| formula | system | functional | remark | result |
|---|---|---|---|---|
| clean silicon (111) surface with a 2×2 array of adatoms | reaction SbCl3(g) → SbCl2* + Cl* (dissociative adsorption; SbCl2 goes to the Si rest atom and Cl to the Si adatom) at an adatom and the nearest rest atom (bare Si and bare Si), surface cell area 1.54 nm² | rev-vdW-DF2//r2SCAN+rVV10 | not checked against measurements | adsorption energy before reaction (negative if bound) -0.81 eV; reaction energy (from the separated reactants to the product, at the best site found) -2.48 eV |
| H-terminated Ge(001)-(2×1) | reaction GeH3SiH3(g) + H* → GeH3* + SiH4(g) (exchange with a surface group; the molecule's Ge atom gives one of its own H atoms to the leaving group, and takes the surface's) at a surface Ge atom, surface cell area 2.56 nm² | r2SCAN+rVV10 | not checked against measurements | adsorption energy before reaction (negative if bound) -0.37 eV; reaction energy (from the separated reactants to the separated products) -0.40 eV; reaction energy (from the separated reactants to the adsorbed products, before desorption) -0.61 eV; desorption energy of the gaseous product 0.21 eV |
| α-cristobalite SiO2(101) with 4.9 single silanols per nm² | etch step (*O)3SiF + HF(g) → (*O)2SiF2 + *OH (HF breaking the Si-O back bond; biaxially strained by +4%), 1.76 nm² cell | HSE06-D3(BJ)//r2SCAN+rVV10 with a CCSD(T) cluster correction | not checked against measurements | adsorption energy before reaction (negative if bound) -0.73 eV; reaction energy (from the separated reactants to the product) -0.23 eV |
| otherwise hydrogen-terminated diamond(111) | reaction SiH2(g) → SiH2* (addition to dangling bonds; the Si atom bridges the two sites) at two neighbouring top atoms (bare C and bare C), surface cell area 0.88 nm² | r2SCAN+rVV10 | not checked against measurements; a structure isn't fully relaxed; its electronic state is in doubt; one of the step's bonds has already formed | adsorption energy before reaction (negative if bound) -2.84 eV |
| bare CoSi2(111) with Si-Co-Si trilayer termination | etch step CF4(g) → CF3 (on 1 Co) + F (on 1 Si) (CF4 breaking its C-F bond), surface unit cell of 1.10 nm² | rev-vdW-DF2//r2SCAN+rVV10 | not checked against measurements | adsorption energy before reaction (negative if bound) -0.13 eV; reaction energy (from the separated reactants to the product) -1.04 eV; energy of the same dissociation (from the separated reactants to its lowest product found, which may be bonded otherwise than in the equation) -1.31 eV |
| adsorbate-free GaAs(110) | reaction AsH3(g) → AsH2* + H* (dissociative adsorption; AsH2 goes to the Ga atom and H to the As atom) at two top atoms that face each other across a trough (bare Ga and bare As), surface cell area 1.35 nm² | HSE06-D3(BJ)//r2SCAN+rVV10 | not checked against measurements | adsorption energy before reaction (negative if bound) -0.84 eV; reaction energy (from the separated reactants to the product) -0.61 eV |
| non-crystalline Si3N4 with areal densities of 4.3 fluorine atoms/nm² and 4.3 NH groups/nm² | etch step ClF3(g) → ClF2 (on a further N) + F (on the site's own Si), with none of the surface's bonds parted (the first reaction of ClF3 near the Si-N back bond of (*N)SiF3; once the site has reacted with 2 HF), r(Si–F) 1.57, 1.58 and 1.58 Å, r(Si–N) 1.67 Å in the initial state, 1.16 nm² cell | r2SCAN+rVV10 | not checked against measurements; one patch of a glass that a learned potential made; one site of one small amorphous model; the surface is metastable, as it has a lower form | adsorption energy before reaction (negative if bound) -1.21 eV |
| clean Si(001)-(2×1) surface | reaction Ge2H6(g) → Ge2H5* + H* (dissociative adsorption) at the two atoms of one dimer (bare Ge and bare Ge), surface cell area 2.36 nm² | RPBE//r2SCAN+rVV10 | not checked against measurements | adsorption energy before reaction (negative if bound) -0.01 eV |
| fivefold site of GaF3(01-12) | ligand transfer F* + Hhfac → hfac* + HF, which hands hfac to a top Ga atom (originally bonded to 5 F), surface unit cell of 2.01 nm² | ωB97M-V//r2SCAN+rVV10 | not checked against measurements | adsorption energy before reaction (negative if bound) -1.61 eV; reaction energy (from the separated reactants to the separated products) -1.04 eV; reaction energy (from the separated reactants to the adsorbed products, before desorption) -1.19 eV; desorption energy of the gaseous product 0.15 eV |
| hexacoordinate site on the (100) face of ScF3 | ligand transfer F* + TiCl4 → Cl* + TiFCl3, which hands Cl to a top Sc atom (originally bonded to 6 F), surface unit cell of 1.62 nm² | HSE06-D3(BJ)//r2SCAN+rVV10 | not checked against measurements | adsorption energy before reaction (negative if bound) -1.60 eV; reaction energy (from the separated reactants to the separated products) -0.10 eV; reaction energy (from the separated reactants to the adsorbed products, before desorption) -0.90 eV; desorption energy of the gaseous product 0.79 eV |
| OH-terminated α-Al2O3(0001) with a bridging-OH coverage of 15.3 per nm² | reaction O-H* + Ga2Cl6 → O-Ga2Cl5* + HCl (first ligand exchange), surface cell area 1.37 nm² | ωB97M-V//r2SCAN+rVV10 | not checked against measurements; a bond of the adsorbed molecule has already changed | adsorption energy before reaction (negative if bound) -2.51 eV |
| otherwise clean InAs(001) with the β2(2×4) reconstruction | reaction H2(g) + Cl* → H* + HCl(g) (exchange with a surface group; the molecule's H atom bonds to the surface group's Cl atom, and the rest of the molecule stays on the surface) at a surface In atom at the trench's edge, next to an H-covered As atom, in-plane cell area 2.96 nm² | HSE06-D3(BJ)//r2SCAN+rVV10 | not checked against measurements | adsorption energy before reaction (negative if bound) -0.10 eV; reaction energy (from the separated reactants to the separated products) 1.21 eV; reaction energy (from the separated reactants to the adsorbed products, before desorption) 0.86 eV; desorption energy of the gaseous product 0.35 eV |